DFT results

[r2SCAN meta-GGA] BaCaFeN2 in C2/m, at 300 K: lattice contribution to the thermal conductivity = 6.2 W/m-K, kL (no isotope scattering) = 6.2 W/m-K, phonon thermal conductivity for a grain size of 100 nm = 3.5 W/m-K, lattice thermal diffusivity αL = 3.5 mm²/s, constant-volume volumetric heat capacity ρc_v = 1.78 MJ/(m³ K), heat-capacity-weighted anharmonic linewidth-to-frequency ratio in percent = 1.9
[r2SCAN meta-GGA] Sr2PrSbO6 in P21/c, at 600 K: phonon frequency below which 50% of the heat is carried for a grain size of 100 nm = 63 cm^-1, phonon frequency below which 90% of the heat is carried for a grain size of 100 nm = 347 cm^-1